DFT results

formula & case & method & remark & minimum energy thermochemically required for the reaction at 0 K [eV] \\
\hline
gas-phase DEA reaction IrClBr + e⁻ → IrBr + Cl⁻ & - & r2SCAN-D4//ωB97X-D3(BJ) & not checked against measurements & 0.59 \\
gas-phase DI channel e⁻ + IrOBr$_{3}$ → 2e⁻ + IrBr$_{3}$⁺ + O & - & CCSD(T)//ωB97X-D3(BJ) & not checked against measurements; some of this molecule's thresholds have a large triples correction; a ground state's spin is unsure & 13.25 \\
gas-phase reaction e + CF$_{3}$OO → CF$_{3}$O + O⁺ + 2e & parent molecule: trifluoromethylperoxyl radical & B2GP-PLYP-D3(BJ)//ωB97X-D3(BJ) & not checked against measurements & 16.08 \\
gas-phase dissociative electron attachment e⁻ + pyrazole → C3H3N2 (SMILES C1=C[N]N=C1) + H⁻ & - & PBE0-D3(BJ)//ωB97X-D3(BJ) & not checked against measurements & 4.04 \\
H⁻ + NbO⁺ ion-pair channel of gas-phase Nb(O)H under electron impact & - & ωB97M-V//ωB97X-D3(BJ) & not checked against measurements & 8.99 \\
gas-phase negative ion formation via e⁻ + C$_{2}$F$_{3}$Br → C$_{2}$F$_{3}$⁻ + Br & parent molecule: bromotrifluoroethylene & CCSD(T)//ωB97X-D3(BJ) & not checked against measurements & 1.08 \\
capture of a free electron by vapor-phase Mo(CO)4(NH3) with dissociation to Mo(CO)3(NH3)⁻ + CO & - & ωB97M-V//ωB97X-D3(BJ) & not checked against measurements & 0.84 \\
gas-phase DI channel e⁻ + RuOBr$_{4}$ → 2e⁻ + RuOBr$_{3}$⁺ + Br & - & CCSD(T)//ωB97X-D3(BJ) & not checked against measurements; some of this molecule's thresholds have a large triples correction & 10.48 \\
gas-phase electron-impact dissociative ionization Ni(CO)$_{2}$(PH$_{3}$) + e⁻ → CO⁺ + Ni(CO)(PH$_{3}$) + 2e⁻ & - & r2SCAN-D4//ωB97X-D3(BJ) & not checked against measurements & 15.74 \\
gas-phase dissociative ionization e⁻ + Ta(NtBu)H2 → Ta(NtBu)H + H⁺ + 2 e⁻ & - & ωB97M-V//ωB97X-D3(BJ) & not checked against measurements; a ground state's spin is unsure; spin-contaminated; lacks the spin-orbit correction & 16.82 \\
O⁻ + CrCl⁺ ion-pair channel of gas-phase CrOCl under electron impact & - & r2SCAN-D4//ωB97X-D3(BJ) & not checked against measurements & 12.20 \\
the gas-phase ion-pair formation e⁻ + CF3O → COF2⁺ + F⁻ + e⁻ & parent molecule: trifluoromethoxy radical & r2SCAN-D4//ωB97X-D3(BJ) & not checked against measurements & 10.57 \\
gas-phase ion-pair formation e⁻ + PhPO3H2 → C6H6O3P⁺ (SMILES [O]P(=O)(O)c1ccccc1) + H⁻ + e⁻ & parent molecule: phenylphosphonic acid & r2SCAN-D4//ωB97X-D3(BJ) & not checked against measurements; a ground state's spin is unsure & 13.47 \\
electron-attachment-induced NH$_{2}$ loss from gas-phase Nb(NH$_{2}$)$_{4}$ giving Nb(NH$_{2}$)$_{3}$⁻ & - & ωB97M-V//ωB97X-D3(BJ) & not checked against measurements; a ground state's spin is unsure & 3.83 \\
electron-attachment-induced NCO loss from gas-phase SiH$_{2}$(NCO) giving SiH$_{2}$⁻ & - & ωB97M-V//ωB97X-D3(BJ) & not checked against measurements & 2.89 \\
gas-phase DI channel e⁻ + InH(OH) → 2e⁻ + In(OH)⁺ + H & - & B2GP-PLYP-D3(BJ)//ωB97X-D3(BJ) & not checked against measurements & 9.88 \\